Relaxed structures from a DFT study of interstitial O near the interface of amorphous HfO2 on amorphous Al2O3

They can include metastable forms and reference structures, such as a clean host or a free molecule. Learned potentials proposed many of the starting structures, and made any amorphous part.

A periodic cell (Al52Hf40O159, charge +2), relaxed in HSE06:
251
Lattice="11 0 0 0 11 0 0 0 23.3476" pbc="T T T"
Al 3.313 7.145 0.038
O 0.753 4.494 0.154
Hf 0.063 6.528 0.238
Hf 1.19 9.465 0.341
Hf 4.688 2.26 0.431
O 9.67 3.063 0.508
O 3.762 5.433 0.547
O 2.42 0.134 0.576
O 7.134 7.243 0.62
Hf 8.17 1.826 0.807
Hf 4.5 9.979 1.003
Hf 8.086 8.914 1.061
O 1.759 7.59 1.191
O 10.076 8.212 1.15
O 4.412 7.8 1.371
O 8.581 10.961 1.48
O 7.474 4.971 1.592
O 0.962 1.897 1.683
Hf 5.374 5.775 1.822
O 6.323 9.793 1.775
O 4.417 1.106 2.019
O 5.067 3.713 1.958
O 10.191 5.627 2.034
Hf 0.045 3.73 2.114
O 0.89 9.832 2.367
O 7.095 1.742 2.677
O 3.46 9.892 2.745
Hf 2.312 0.662 2.751
O 1.653 4.347 2.985
Hf 2.932 7.95 3.11
Hf 10.693 8.277 3.136
O 8.445 8.993 3.154
Hf 8.446 5.255 3.328
Hf 7.381 10.832 3.318
O 3.954 6.237 3.376
O 9.517 3.455 3.513
O 6.603 6.452 3.488
Hf 5.259 2.567 3.649
O 1.214 7.125 3.676
O 3.43 1.78 4.121
O 9.437 6.957 4.2
O 7.051 3.953 4.323
O 1.221 0.79 4.45
O 8.93 0.499 4.496
Hf 2.556 5.077 4.522
O 4.462 4.157 4.574
Hf 7.475 7.928 4.734
O 6.331 9.707 4.688
Hf 8.351 2.454 4.991
O 10.763 9.098 4.981
O 3.207 8.309 5.112
O 6.411 1.56 5.215
Hf 10.712 0.054 5.471
Hf 5.731 5.524 5.453
O 1.815 3.493 5.561
O 7.774 6.001 5.654
O 5.754 7.529 5.854
Hf 2.58 1.604 6.039
O 1.343 6.054 5.994
Hf 4.664 9.266 6.011
O 4.142 0.222 6.109
O 10.075 5.073 6.123
Hf 10.487 7.186 6.122
O 10.264 2.012 6.17
O 8.544 8.583 6.285
O 3.848 5.595 6.585
O 1.421 10.991 6.84
O 4.218 2.743 6.868
O 8.139 3.115 6.866
Hf 0.638 4.149 7.053
Hf 5.614 1.233 7.221
O 6.27 4.927 7.336
O 0.869 8.208 7.328
Hf 8.388 5.054 7.36
Hf 2.589 6.981 7.438
O 9.916 10.6 7.425
O 7.7 0.796 7.654
Hf 7.95 9.81 7.687
O 5.888 10.077 7.673
O 3.685 8.696 7.847
O 1.585 2.435 7.856
O 9.561 6.839 7.91
Hf 9.43 1.787 8.066
Hf 4.628 4.178 8.217
Hf 0.731 9.976 8.343
O 10.036 3.824 8.446
O 1.503 5.451 8.383
O 3.909 0.8 8.717
O 5.857 2.595 8.809
O 3.883 6.126 9.229
O 0.03 0.763 9.39
Hf 4.354 9.913 9.432
O 8.213 5.266 9.475
O 8.581 9.282 9.475
Hf 2.228 1.669 9.639
O 3.218 3.598 9.635
O 7.342 6.425 9.561
O 2.161 10.352 9.803
Hf 9.239 7.236 9.908
O 1.528 7.608 9.944
O 8.922 2.132 10.018
O 0.269 8.343 9.98
O 5.91 8.519 10.031
Hf 2.172 5.234 10.259
O 5.887 0.042 10.434
O 0.855 3.744 10.541
Hf 9.605 3.968 10.601
Hf 5.526 2.091 10.767
Hf 4.832 7.02 10.831
O 5.522 4.146 10.943
O 10.41 5.97 11.004
O 3.689 8.734 11.081
Hf 7.291 9.695 11.141
Hf 10.22 0.857 11.321
O 3.69 1.597 11.254
O 1.295 1.446 11.63
O 8.5 7.99 11.628
Hf 1.641 8.994 11.587
O 8.291 0.316 11.808
O 3.202 6.113 11.858
O 10.22 2.736 12.127
O 8.266 4.417 12.059
O -0.001 10.117 12.101
Al 0.932 3.192 12.244
Al 6.546 4.735 12.18
O 6.265 6.511 12.153
O 6.455 2.117 12.63
Al 2.769 1.255 12.755
Al 10.749 6.271 12.755
O 1.104 7.463 12.847
O 6.829 9.138 13.027
O 0.729 4.813 13.051
Al 7.571 7.385 13.056
O 2.165 10.435 13.203
Al 8.115 1.374 13.328
O 2.281 2.936 13.381
O 4.248 0.66 13.645
O 9.113 6.307 13.582
Al 2.789 6.609 13.594
O 9.851 0.767 13.667
O 6.635 4.582 13.942
Al 0.329 10.7 13.906
Al 8.416 4.562 14.043
O 3.559 8.22 13.958
Al 5.623 1.601 14.141
O 8.657 2.819 14.291
Al 3.624 10.036 14.298
O 4.409 5.879 14.399
O 7.008 0.525 14.508
Al 1.547 4.115 14.695
Al 6.837 9.765 14.692
O 6.794 7.326 14.771
O 0.894 1.209 14.876
Al 10.237 2.133 14.919
Al 4.922 7.546 14.994
O 2.002 5.851 15.058
Al 5.382 4.624 15.15
O 10.836 9.645 15.219
O 10.838 3.847 15.302
O 5.181 9.51 15.292
O 5.205 2.812 15.384
O 8.233 9.212 15.627
O 8.453 5.208 15.831
O 3.081 10.825 15.788
Al 8.217 7.34 15.943
O 2.395 3.202 16.001
Al 2.204 1.357 16.055
O 9.985 7.101 16.23
O 9.659 1.223 16.322
Al 9.336 10.427 16.378
Al 10.256 5.202 16.454
Al 0.075 8.465 16.518
O 4.327 7.321 16.648
Al 2.303 6.268 16.809
O 5.853 4.899 16.884
Al 4.343 10.326 17.031
Al 5.516 2.4 17.155
O 1.643 7.928 17.161
O 7.257 2.859 17.341
Al 7.635 4.666 17.34
O 0.751 5.505 17.342
O 5.328 0.727 17.358
O 7.359 7.171 17.507
Al 8.517 1.665 17.565
O 10.373 9.71 17.639
O 8.028 10.985 17.617
O 2.509 1.554 17.756
Al 2.557 3.395 17.792
Al 5.61 7.616 17.811
O 3.209 5.177 17.895
O 9.623 4.389 17.958
O 5.526 9.335 18.015
O 2.963 10.074 18.215
O 4.426 3.17 18.416
Al 4.913 4.979 18.462
Al 2.123 8.66 18.706
Al 6.864 10.267 18.693
O 1.194 3.544 18.958
Al 0.18 5.036 19.026
O 9.117 2.066 19.138
O 7.627 5.123 19.074
O 5.317 6.582 19.18
Al 10.708 10.385 19.246
Al 2.695 0.511 19.264
Al 8.009 6.978 19.284
O 9.724 6.895 19.532
O 7.643 8.872 19.504
O 0.87 0.642 19.559
Al 8.834 3.848 19.597
O 0.683 8.992 19.688
O 1.125 6.253 19.969
O 3.061 7.92 19.967
O 6.708 0.433 20.105
Al 1.019 2.311 20.208
O 2.77 1.994 20.296
O 5.37 4.436 20.282
Al 3.993 3.213 20.399
O 9.462 10.798 20.394
Al 8.269 1.286 20.538
Al 0.015 7.555 20.461
O 10.29 4.22 20.55
O 3.782 10.64 20.554
Al 2.696 6.307 20.795
O 7.865 3.055 20.896
Al 5.725 6.094 20.992
O 7.263 6.986 21.009
O 2.998 4.53 21.139
Al 7.253 8.728 21.206
Al 3.986 8.888 21.159
Al 5.289 0.297 21.264
O 5.076 2.248 21.447
O 5.67 9.376 21.548
Al 6.397 3.492 21.659
O 4.325 6.964 21.737
O 0.489 2.401 21.918
Al 9.557 10.635 22.132
O 0.101 8.075 22.182
O 8.483 1.007 22.321
Al 10.382 3.854 22.341
O 6.391 5.098 22.432
O 1.946 6.331 22.449
O 8.41 9.305 22.427
O 9.454 5.527 22.734
O 3.13 8.959 22.809
Al 2.513 4.547 22.907
O 0.093 10.943 22.898
O 5.15 0.373 23.045
Al 1.34 1.528 23.29
O 6.622 2.712 23.322
O 2.819 2.781 23.251
Al 7.788 5.721 23.327

A periodic cell (Al52Hf40O159, charge +2), relaxed in HSE06:
251
Lattice="11 0 0 0 11 0 0 0 23.3476" pbc="T T T"
Al 3.295 7.156 0.044
O 0.736 4.506 0.152
Hf 0.033 6.539 0.249
Hf 1.175 9.49 0.325
Hf 4.681 2.268 0.424
O 2.404 0.156 0.547
O 9.657 3.063 0.512
O 3.748 5.449 0.548
O 7.075 7.236 0.631
Hf 8.156 1.821 0.791
Hf 4.48 9.99 1.004
O 10.002 8.199 1.141
Hf 8.028 8.922 1.057
O 1.704 7.609 1.214
O 4.384 7.822 1.371
O 8.56 10.958 1.473
O 7.456 4.976 1.597
O 0.966 1.92 1.676
Hf 5.354 5.805 1.84
O 6.292 9.808 1.802
O 4.394 1.109 2.002
O 5.052 3.728 1.958
O 10.17 5.614 2.023
Hf 0.038 3.743 2.119
O 0.828 9.888 2.33
O 7.066 1.744 2.635
Hf 2.329 0.705 2.738
O 3.397 9.904 2.715
O 1.639 4.374 3.006
Hf 2.868 7.97 3.122
Hf 10.62 8.38 3.109
O 8.426 9.012 3.154
Hf 8.438 5.259 3.327
O 3.879 6.25 3.33
Hf 7.376 10.858 3.342
O 9.525 3.466 3.525
O 6.581 6.433 3.518
Hf 5.306 2.601 3.643
O 1.113 7.235 3.759
O 3.491 1.8 4.13
O 9.422 6.972 4.174
O 7.071 3.94 4.34
O 1.265 0.825 4.441
O 8.962 0.528 4.471
Hf 2.627 5.033 4.521
O 4.526 4.203 4.598
Hf 7.481 7.913 4.737
O 6.329 9.704 4.694
Hf 8.387 2.476 5.019
O 10.738 9.152 4.977
O 3.252 8.367 5.072
O 6.459 1.537 5.18
Hf 10.748 0.096 5.452
O 1.869 3.468 5.554
Hf 5.796 5.506 5.591
O 7.814 5.984 5.689
O 5.772 7.517 5.888
O 1.481 6.035 5.997
Hf 10.666 7.173 5.999
Hf 4.697 9.266 6.018
Hf 2.648 1.617 6.051
O 10.174 5.094 6.11
O 4.181 0.231 6.166
O 10.302 2.035 6.161
O 8.534 8.615 6.244
O 3.941 5.574 6.711
O 1.479 0.003 6.801
O 4.308 2.77 6.93
O 8.174 3.161 6.876
Hf 0.703 4.134 7.045
Hf 5.684 1.249 7.206
O 0.978 8.22 7.275
Hf 8.501 5.089 7.43
O 9.975 10.604 7.419
O 6.372 5.024 7.51
Hf 2.659 6.952 7.522
O 7.767 0.811 7.579
Hf 7.99 9.821 7.636
O 5.935 10.092 7.699
O 9.689 6.92 7.81
O 1.647 2.406 7.85
O 3.735 8.695 7.862
Hf 9.486 1.782 8.057
Hf 0.803 9.989 8.297
O 10.121 3.791 8.404
Hf 4.752 4.168 8.38
O 1.465 5.469 8.405
O 5.993 2.548 8.802
O 4.064 0.863 8.864
O 3.86 6.149 9.309
O 0.057 0.769 9.384
O 8.548 9.153 9.396
Hf 4.396 9.914 9.435
O 8.438 5.468 9.491
O 3.197 3.629 9.637
Hf 2.229 1.712 9.688
Hf 9.482 7.208 9.789
O 2.212 10.388 9.761
O 1.673 7.62 9.901
O 0.411 8.334 9.913
O 8.938 2.153 9.986
O 5.897 8.439 10.035
Hf 2.085 5.245 10.287
O 0.868 3.666 10.523
Hf 9.579 4.013 10.524
O 5.956 10.937 10.506
Hf 5.517 1.961 10.696
O 5.55 4.062 10.77
Hf 4.71 7.074 10.913
O 10.62 5.945 10.951
Hf 7.376 9.591 11.097
O 3.704 8.836 11.16
Hf 10.224 0.887 11.305
O 3.678 1.623 11.297
O 8.144 7.514 11.377
Hf 1.655 9.019 11.606
O 1.286 1.446 11.659
O 9.31 8.343 11.678
O 8.303 0.289 11.759
O 3.122 6.107 11.899
O 8.244 4.391 12.021
O 10.19 2.751 12.124
Al 6.505 4.6 12.097
O 6.147 6.383 12.116
O 0.036 10.15 12.071
Al 0.891 3.202 12.258
O 6.431 2.14 12.58
Al 10.733 6.314 12.731
Al 2.748 1.272 12.784
O 1.09 7.498 12.862
O 6.977 8.992 12.998
O 0.701 4.835 13.059
Al 7.441 7.194 13.097
O 2.157 10.432 13.223
Al 8.11 1.353 13.271
O 2.245 2.951 13.398
O 9.062 6.283 13.533
O 9.841 0.756 13.645
Al 2.727 6.605 13.623
O 4.229 0.663 13.657
O 6.603 4.567 13.887
Al 0.316 10.693 13.898
Al 8.389 4.522 13.998
O 3.518 8.204 13.966
Al 5.621 1.598 14.107
O 8.617 2.787 14.274
Al 3.62 10.029 14.299
O 6.991 0.48 14.414
O 4.363 5.866 14.418
Al 6.849 9.721 14.63
Al 1.517 4.111 14.704
O 6.735 7.247 14.794
O 0.878 1.194 14.877
Al 10.21 2.115 14.902
Al 4.871 7.535 15.012
Al 5.372 4.619 15.129
O 1.953 5.85 15.082
O 5.192 9.475 15.214
O 10.804 9.636 15.207
O 10.807 3.827 15.296
O 5.209 2.803 15.36
O 8.2 9.181 15.627
O 8.423 5.189 15.802
O 3.076 10.812 15.796
Al 8.185 7.32 15.942
O 2.372 3.195 16.008
Al 2.184 1.348 16.059
O 9.956 7.086 16.208
O 9.63 1.206 16.304
Al 10.225 5.186 16.441
Al 9.304 10.41 16.367
Al 0.043 8.454 16.507
O 4.285 7.331 16.665
Al 2.263 6.263 16.827
O 5.827 4.883 16.872
Al 5.496 2.407 17.141
Al 4.302 10.345 17.064
O 1.607 7.925 17.164
O 7.238 2.851 17.335
Al 7.615 4.657 17.328
O 0.708 5.504 17.348
O 5.308 0.732 17.352
O 7.33 7.157 17.503
Al 8.498 1.656 17.554
O 10.343 9.7 17.631
O 8.001 10.979 17.601
O 2.482 1.544 17.761
Al 2.532 3.388 17.798
Al 5.583 7.617 17.813
O 9.579 4.378 17.941
O 3.177 5.175 17.903
O 5.497 9.338 17.998
O 2.925 10.076 18.23
O 4.399 3.167 18.407
Al 4.887 4.976 18.456
Al 2.086 8.657 18.708
Al 6.839 10.266 18.68
O 1.157 3.545 18.952
Al 0.143 5.042 19.03
O 9.103 2.05 19.128
O 7.596 5.114 19.067
O 5.292 6.58 19.176
Al 10.676 10.382 19.238
Al 2.656 0.513 19.279
Al 7.981 6.965 19.279
O 9.7 6.88 19.524
O 7.611 8.865 19.487
O 0.832 0.643 19.564
Al 8.803 3.835 19.585
O 0.648 8.989 19.687
O 1.095 6.252 19.979
O 3.031 7.922 19.966
O 6.68 0.427 20.093
Al 0.979 2.318 20.206
O 2.733 2.004 20.297
O 5.336 4.436 20.277
Al 3.96 3.219 20.405
O 9.425 10.779 20.385
Al 8.243 1.275 20.526
O 10.255 4.213 20.545
Al 10.981 7.553 20.465
O 3.751 10.647 20.56
Al 2.668 6.314 20.802
O 7.828 3.039 20.87
Al 5.699 6.095 20.989
O 7.237 6.988 21.001
O 2.97 4.541 21.143
Al 7.223 8.73 21.19
Al 3.958 8.889 21.159
Al 5.265 0.298 21.26
O 5.048 2.249 21.443
O 5.641 9.378 21.534
Al 6.373 3.492 21.645
O 4.302 6.971 21.734
O 0.469 2.413 21.92
Al 9.529 10.622 22.126
O 0.066 8.083 22.182
O 8.464 1.004 22.307
Al 10.361 3.864 22.346
O 6.376 5.097 22.416
O 8.366 9.305 22.425
O 1.926 6.351 22.459
O 9.427 5.531 22.733
O 3.104 8.963 22.808
Al 2.497 4.564 22.914
O 0.065 10.946 22.88
O 5.148 0.376 23.041
O 2.812 2.8 23.248
Al 1.335 1.552 23.283
O 6.611 2.72 23.307
Al 7.759 5.72 23.332

A periodic cell (Al52Hf40O159, charge +1, net moment 1 μB), relaxed in HSE06:
251
Lattice="11 0 0 0 11 0 0 0 23.3476" pbc="T T T"
Al 3.303 7.154 0.038
O 0.746 4.506 0.152
Hf 0.038 6.54 0.255
Hf 1.185 9.493 0.323
Hf 4.689 2.267 0.426
O 2.408 0.161 0.529
O 9.666 3.059 0.511
O 3.754 5.445 0.54
O 7.095 7.242 0.622
Hf 8.162 1.821 0.794
Hf 4.493 9.986 0.995
O 10.007 8.195 1.148
Hf 8.036 8.928 1.067
O 1.716 7.608 1.196
O 4.398 7.814 1.36
O 8.572 10.962 1.473
O 7.458 4.973 1.595
O 0.98 1.929 1.67
O 6.298 9.812 1.806
Hf 5.351 5.798 1.852
O 4.396 1.102 1.993
O 5.052 3.724 1.956
O 10.17 5.606 2.014
Hf 0.048 3.747 2.133
O 0.827 9.894 2.317
O 7.056 1.741 2.617
Hf 2.333 0.706 2.734
O 3.388 9.9 2.678
O 1.634 4.393 3.026
Hf 2.866 7.966 3.106
Hf 10.614 8.402 3.124
O 8.426 9.022 3.159
Hf 8.438 5.258 3.329
O 3.874 6.244 3.324
Hf 7.378 10.868 3.363
O 9.531 3.466 3.529
O 6.585 6.431 3.509
Hf 5.307 2.598 3.651
O 1.105 7.25 3.748
O 3.488 1.802 4.118
O 9.419 6.971 4.164
O 7.079 3.941 4.34
O 1.261 0.827 4.427
O 8.963 0.538 4.479
O 4.536 4.205 4.599
Hf 2.638 5.035 4.553
Hf 7.478 7.909 4.738
O 6.338 9.706 4.707
Hf 8.39 2.483 5.037
O 3.255 8.411 5.019
O 10.73 9.165 4.986
O 6.462 1.529 5.16
Hf 10.763 0.106 5.478
O 1.873 3.455 5.544
Hf 5.796 5.502 5.616
O 7.808 5.992 5.699
O 5.762 7.512 5.873
O 1.482 6.033 6.012
Hf 10.669 7.173 6.012
Hf 4.683 9.256 6.021
O 4.18 0.223 6.121
Hf 2.639 1.595 6.056
O 10.168 5.104 6.111
O 10.302 2.05 6.173
O 8.531 8.606 6.241
O 3.936 5.582 6.712
O 1.445 0.009 6.802
O 4.31 2.766 6.917
O 8.169 3.177 6.883
Hf 0.692 4.112 7.033
Hf 5.655 1.235 7.215
O 1 8.211 7.257
O 9.94 10.61 7.427
O 6.374 5.006 7.521
Hf 8.51 5.109 7.454
O 7.742 0.829 7.564
Hf 2.635 6.934 7.6
Hf 7.96 9.834 7.61
O 5.914 10.093 7.691
O 1.652 2.406 7.838
O 9.704 6.939 7.818
O 3.751 8.668 7.86
Hf 9.462 1.794 8.073
Hf 0.733 9.947 8.333
O 10.116 3.797 8.403
Hf 4.756 4.151 8.393
O 1.5 5.382 8.402
O 4 0.814 8.769
O 5.959 2.513 8.828
O 3.983 6.046 9.326
O 0.04 0.799 9.374
O 8.419 9.159 9.377
Hf 4.367 9.901 9.439
O 8.451 5.491 9.492
Hf 2.236 1.664 9.646
O 3.207 3.567 9.657
O 2.193 10.374 9.746
Hf 9.504 7.316 9.805
O 1.996 7.415 9.854
O 0.156 8.617 9.872
O 8.916 2.188 9.988
O 5.848 8.45 10.064
Hf 2.143 5.218 10.294
O 0.817 3.741 10.544
Hf 9.584 4.062 10.522
O 5.928 10.951 10.477
Hf 5.536 1.969 10.747
O 5.568 4.046 10.806
Hf 4.683 7.075 10.935
O 10.57 6.016 10.987
Hf 7.335 9.607 11.106
O 3.649 8.833 11.175
Hf 10.21 0.891 11.297
O 3.692 1.55 11.268
O 8.113 7.54 11.388
Hf 1.55 8.968 11.429
O 1.287 1.466 11.614
O 9.225 8.434 11.703
O 8.277 0.311 11.76
O 3.15 6.049 11.943
O 8.252 4.417 12.047
O 10.176 2.741 12.129
Al 6.514 4.63 12.114
O 6.13 6.399 12.138
O 0.018 10.166 12.082
Al 0.876 3.202 12.247
O 6.436 2.133 12.618
Al 2.736 1.242 12.754
Al 10.732 6.317 12.751
O 1.101 7.491 12.834
O 6.92 9.008 13.016
O 0.667 4.823 13.084
Al 7.428 7.221 13.104
O 2.142 10.443 13.198
Al 8.112 1.352 13.29
O 2.238 2.941 13.377
O 9.053 6.318 13.56
Al 2.709 6.627 13.62
O 4.227 0.662 13.656
O 9.829 0.747 13.665
O 6.605 4.574 13.903
Al 0.327 10.683 13.878
Al 8.393 4.53 13.999
O 3.528 8.202 13.991
Al 5.615 1.585 14.131
O 8.619 2.794 14.29
Al 3.585 10.028 14.275
O 6.992 0.479 14.445
O 4.358 5.864 14.455
Al 1.513 4.109 14.69
Al 6.834 9.721 14.654
O 6.726 7.26 14.81
O 0.872 1.198 14.874
Al 10.213 2.111 14.903
Al 4.864 7.529 15.032
Al 5.372 4.618 15.139
O 1.942 5.855 15.078
O 10.81 9.637 15.207
O 10.811 3.82 15.316
O 5.176 9.493 15.261
O 5.211 2.803 15.374
O 8.204 9.179 15.629
O 8.428 5.194 15.812
O 3.063 10.808 15.785
Al 8.194 7.312 15.937
Al 2.186 1.348 16.043
O 2.378 3.199 15.996
O 9.965 7.083 16.217
O 9.639 1.207 16.314
Al 10.233 5.181 16.445
Al 9.317 10.411 16.355
Al 0.049 8.455 16.503
O 4.286 7.337 16.688
Al 2.265 6.259 16.821
O 5.836 4.885 16.882
Al 4.327 10.319 17.018
Al 5.5 2.399 17.147
O 1.611 7.922 17.161
O 5.303 0.726 17.338
O 7.241 2.848 17.348
Al 7.621 4.656 17.335
O 0.715 5.501 17.355
O 7.343 7.157 17.509
Al 8.505 1.653 17.557
O 10.348 9.699 17.629
O 8.008 10.976 17.601
O 2.48 1.546 17.749
Al 2.531 3.386 17.787
Al 5.597 7.616 17.82
O 9.587 4.375 17.947
O 3.181 5.17 17.898
O 5.515 9.336 18.008
O 2.948 10.07 18.211
O 4.402 3.164 18.407
Al 4.889 4.974 18.455
Al 2.103 8.657 18.697
Al 6.856 10.258 18.685
O 1.164 3.541 18.954
Al 0.15 5.039 19.035
O 9.116 2.047 19.13
O 7.608 5.115 19.073
O 5.299 6.576 19.18
Al 10.686 10.377 19.235
Al 2.675 0.508 19.256
Al 7.997 6.964 19.281
O 9.715 6.877 19.526
O 7.633 8.864 19.495
O 0.848 0.634 19.556
Al 8.812 3.832 19.587
O 0.663 8.986 19.681
O 1.107 6.249 19.977
O 3.041 7.92 19.96
O 6.692 0.425 20.09
Al 0.994 2.307 20.201
O 2.747 1.994 20.286
O 5.345 4.432 20.273
Al 3.969 3.214 20.397
O 9.439 10.778 20.386
Al 8.254 1.273 20.526
O 10.261 4.216 20.549
Al 10.997 7.552 20.466
O 3.764 10.642 20.548
Al 2.68 6.312 20.797
O 7.833 3.034 20.865
Al 5.711 6.09 20.986
O 7.247 6.986 20.998
O 2.979 4.536 21.135
Al 7.234 8.726 21.197
Al 3.969 8.887 21.152
Al 5.274 0.297 21.254
O 5.058 2.245 21.433
O 5.652 9.374 21.53
Al 6.38 3.488 21.643
O 4.313 6.967 21.727
O 0.48 2.413 21.913
Al 9.534 10.622 22.128
O 0.071 8.083 22.18
O 8.47 1.004 22.305
Al 10.37 3.865 22.351
O 6.39 5.095 22.409
O 1.934 6.349 22.45
O 8.373 9.307 22.429
O 9.434 5.53 22.732
O 3.116 8.961 22.799
Al 2.504 4.564 22.907
O 0.07 10.945 22.877
O 5.158 0.375 23.033
O 2.824 2.801 23.239
Al 1.345 1.557 23.279
O 6.616 2.718 23.302
Al 7.767 5.72 23.335
